DFT results

Calculations on S bound to the N vacancy in TaN (space group P6̄2m) with r2SCAN+rVV10 on rescaled r2SCAN geometries (remark: not checked against measurements; the small cell strains the interstitial, raising its energy) yield a log10 of the vacancy concentration per host atom required to trap 50% of the S at 100 °C of -54.0, a log10 of the vacancy concentration per host atom required to trap 50% of the S at 400 °C of -29.7 and a log10 of the vacancy concentration per host atom required to trap 50% of the S at 800 °C of -18.5.

With r2SCAN+rVV10 on rescaled r2SCAN geometries, we obtain for S trapped at a vacancy of Ti in TiSi2 (space group Fddd) (remark: not checked against measurements; the lowest interstitial has a host atom off its site, which may take a high barrier to reach) a log10 of the vacancy concentration per host atom required to trap 50% of the S at 800 °C of -11.2.

With RPBE, we obtain for S trapped at a vacancy in Co (space group Fm-3m) (ferromagnetic) (remark: not checked against measurements; it has a very soft mode at the vacancy, so its vibrations are rough) a log10 of the vacancy concentration per host atom required to trap 50% of the S at 100 °C of -38.5, a log10 of the vacancy concentration per host atom required to trap 50% of the S at 400 °C of -22.5 and a log10 of the vacancy concentration per host atom required to trap 50% of the S at 800 °C of -15.2.